Simulation summary

In2Ga4As5Sb (C2), neutral Ga vacancy (next to 3 As and 1 Sb), 24-atom cell, from the pure elements by r2SCAN+D3(BJ) (remark: doubtful: it includes the strain energy of another functional's geometry) → E_f 2.9 eV
AuCu3In (Imma), (001) surface, 6.4 Å film by optPBE-vdW (remark: doubtful: it includes the strain energy of another functional's geometry) → surface energy 1.1 J/m^2